{"compound": "hexagonal La(OH)3", "space_group": "P63/m", "method": "r2SCAN", "highest phonon frequency ω_max [cm-1]": 3799, "highest zone-centre LO frequency [cm-1]": 3799, "arithmetic mean of the phonon frequencies [cm-1]": 837, "first-moment Debye temperature [K]": 1605, "widest phononic band gap [cm-1]": 3052, "zero-point energy [meV atom⁻¹]": 155.6}
{"compound": "orthorhombic MgPd2", "space_group": "Pnma", "method": "r2SCAN", "highest phonon frequency ω_max [cm-1]": 290, "arithmetic mean of the phonon frequencies [cm-1]": 166, "first-moment Debye temperature [K]": 319, "widest phononic band gap [cm-1]": 37, "zero-point energy [meV atom⁻¹]": 30.9, "specific heat at constant volume at 298 K [kJ/(kg K)]": 0.296}
{"compound": "trigonal WMoTeSeS2", "space_group": "P3m1", "method": "r2SCAN+rVV10", "remark": "may be too low, without LO-TO splitting", "highest phonon frequency ω_max [cm-1]": 450}
{"compound": "triclinic MgAl2Te3Se", "space_group": "P1", "method": "r2SCAN+rVV10", "highest phonon frequency ω_max [cm-1]": 371, "highest zone-centre LO frequency [cm-1]": 363, "arithmetic mean of the phonon frequencies [cm-1]": 178, "first-moment Debye temperature [K]": 342, "widest phononic band gap [cm-1]": 73, "zero-point energy [meV atom⁻¹]": 33.1}